- CuGa4Ir (#123): HSE bulk modulus 111 GPa